An In atom (bonded to 5 O; 3.63 Å from the defect) at interstitial H (charge +1; as a hydroxyl; nearest metals In at 2.5 Å, Zn at 2.5 Å, Zn at 2.5 Å, Ga at 2.8 Å and Zn at 3.1 Å) in InGaZnO₄ with an amorphous structure was studied in LAK on r2SCAN geometries (remark: such values missed their lab check, which had only other elements; a learned potential made the glass), where its ¹¹⁵In nuclear quadrupole coupling constant (C_Q) equals -179 MHz.
Gaᵢ diffusion in alpha-beryllium oxide (path: the lowest for long-range travel within one plane, charge +1) was studied in DFT-HSE06 (remark: a rival form or path lies close; not checked against measurements), where its lowest principal value of the elastic dipole difference, saddle point minus orientation-averaged ground state (positive = expansive) equals -3.9 eV, its middle principal value of the elastic dipole difference between the transition state and the orientational average of the ground state, positive for expansion equals 1.8 eV and its max. principal value of the migration dipole tensor, transition state minus orientational average of the ground state (> 0 for expansion) equals 15.1 eV.
AlSb (F-43m) with a substitutional tin concentration of 1.1×10²¹ cm⁻³ (6.25% of the aluminum sublattice) (periodic array of neutral dopants, at the undoped r2SCAN+rVV10 lattice, no spin-orbit coupling) was studied in DFT-r2SCAN (remark: not checked against measurements; its carriers are neither clearly free nor bound; the conduction band edge is ill-defined), where its doping-induced shift of the lowest level of the split conduction band edge equals -0.280 eV, its spectral weight of the lowest level of the split conduction band edge equals 39 %, its ΔEC on doping, 2nd-lowest sublevel of the split edge equals 0.043 eV and its spectral weight carried by the second-lowest level arising from the conduction-band-edge splitting equals 57 %.
Within PBE0-D3(BJ) on r2SCAN+rVV10 geometries, one H2 molecule in amorphous-phase La₂Si₂O₇ (at one cell's lowest site, centred 2.55 Å from the nearest atom of the undisturbed glass, closest contact H to O 2.25 Å) (remark: not checked against measurements; a learned potential made the glass) is found to have a solution energy (relative to the free gas, negative if bound) of -0.09 eV.
Within optB88-vdW//rev-vdW-DF2, the reaction SiIOH* → OH* + SiI* on Mo/Si-terminated tetragonal MoSi2(110) (remark: the same calculation in rev-vdW-DF2 missed its lab check) is found to have an energy barrier for the surface reaction from the adsorbed initial state of 0.93 eV.
the PtSSe-over-PtS₂ heterostructure (S-Pt-Se upward) with a top-layer displacement of 7/12 along the long cell diagonal relative to AbC CbA stacking (sites lettered from the bottom, anions in capitals, strained to a common lattice, AbC AcB is at 1/3) was studied in r2SCAN+rVV10 (remark: not checked against measurements), where its stacking energy with respect to AbC AcB equals 15.30 meV per unit cell, its interlayer spacing d (between the facing atomic planes) equals 2.951 angstrom and its electrostatic potential jump from the vacuum below to the vacuum above equals 646.3 mV.
Within ωB97M-V//r2SCAN+rVV10, the etch step (*Br)(*P)GaBr2 → the surface without it + GaBr3(g) (GaBr3 leaving; once the site has reacted with 3 Br2) on GaP (110) surface, no adsorbates (1.25 nm² cell) (remark: not checked against measurements) is found to have an energy of reaction with the products at infinite separation of 1.16 eV.
the reaction Al(CH3)2Cl2* + NiCl* → Al(CH3)Cl2* + Ni(CH3)Cl* on Al-terminated Ni2Al3(10-11) was studied in rev-vdW-DF2 (remark: this method puts whole depositions too far uphill), where its ΔE of reaction with adsorbates at infinite separation equals -0.40 eV.
The Liᵢ–N_O center in alpha-quartz silica (space group P3₂21) (charge -1, spin 1/2, about C1 symmetry, nucleus: O with 2 Si at 1.60 to 1.74 Å and 1 Li at 1.85 Å, 1.74 Å from the atom with the most spin) was studied in DFT-HSE06 (remark: this charge is never the stable one), where its net p-electron spin within the atom's projector augmented-wave sphere equals 0.060 electrons.
Within r2SCAN molecular dynamics, a recoiling Sb atom in Sb2Te3 (tetradymite structure, bonded to 6 Te, 140-atom cell at 0 K, at r2SCAN+rVV10's lattice, kicked along [-0.38 -0.62 1 0.15], 31° from pointing at a bonded neighbour, on a line that passes 1.5 Å from the Te atom 2.6 Å ahead, one trajectory after a recoil of 7.57 eV) is found to have a PKA kinetic energy at t = 80.4 fs of 0.74 eV, a PKA kinetic energy at t = 116.24 fs of 0.42 eV, a PKA kinetic energy at t = 176.24 fs of 0.23 eV, a PKA kinetic energy at t = 258.74 fs of 0.27 eV, a PKA kinetic energy at t = 386.24 fs of 0.25 eV and a PKA kinetic energy at t = 573.74 fs of 0.12 eV.
the dissociation of adsorbed AlH(CH₃)₂ into adsorbed AlH(CH₃) and CH₃ on Al-terminated RuAl(100) with 22.3 preadsorbed Ru atoms per nm² (1.07 nm² cell) was studied in r2SCAN+rVV10//rev-vdW-DF2 (remark: the same calculation in rev-vdW-DF2 missed its lab check on clean surfaces' barriers; a bond is so stretched that an adsorbate may be little more than its pieces; the program warned about an electronic state; the surface itself rearranges; the layer rearranges into a lower form than its reference; the layer has a lower arrangement that the search missed; the layer is metastable; further bonds break past the saddle), where its activation barrier for the back reaction starting from separately adsorbed products equals 0.53 eV.
Within DFT-PBEsol, random substitution of scandium by zirconium in scandium trialuminide (space group Pm3̄m) (2.9 per 100 lattice sites, or 12% of the Sc sites) is found to have a smallest nearest-neighbour separation between zirconium atoms of 4.05 angstrom, a d_min(Zr–Sc) of 4.06 angstrom, a d_min(Zr–Al) of 2.87 angstrom, a smallest nearest-neighbour separation between scandium atoms of 4.07 angstrom, a d_min(Sc–Al) of 2.86 angstrom and a smallest nearest-neighbour separation between aluminum atoms of 2.86 angstrom.
SiH₂I₂* → SiHI₂* + H* on Ru/Si-terminated CsCl-type RuSi(110) with 5.1 I/nm² preadsorbed (0.97 nm² cell) was studied in harmonic transition-state theory on RPBE//rev-vdW-DF2 (remark: the reactant is unbound in this method, so this means little), where its log10 kf(200 °C) in s⁻¹ equals 3.8, its log10 kf(300 °C) in s⁻¹ equals 5.4 and its log10 kf(400 °C) in s⁻¹ equals 6.5.
gaseous GaMe2(SiCl3) (name: dimethyl(trichlorosilyl)gallium) was studied in binary-encounter-Bethe (BEB) theory on G0W0 levels//ωB97X-D3(BJ) (remark: this method missed its lab check), where its peak total electron-impact ionisation cross-section equals 22.8 Å².
Within DFT-r2SCAN, B_Si at the C core of the vacancy-type Frank partial in silicon carbide (space group P6₃mc) (4H polytype, Burgers vector 1/4[0001], line along ⟨11-20⟩, fault plane (0001), lowest core structure found, one defect per 12.3 Å of line) (remark: this method missed its lab check in Si) is found to have a binding energy to the dislocation (positive = attractive) at a Fermi level 0.57 eV above the VBM of 2.83 eV and a binding energy to the dislocation (positive = attractive) at a Fermi level 1.74 eV above the VBM of 1.10 eV.
Within DFT-HSE06, near-interfacial V_O defect with one H atom added, a-ZrO₂ on a-Al₂O₃ (1.9 Å into the amorphous Al2O3 from interface 1) (remark: one site in one model; includes a wider rearrangement of the stack; not checked against measurements) is found to have a H binding energy relative to interstitial H 4.7 Å into a-Al₂O₃, positive if bound, EF at the CBM of a-ZrO₂ of -0.70 eV.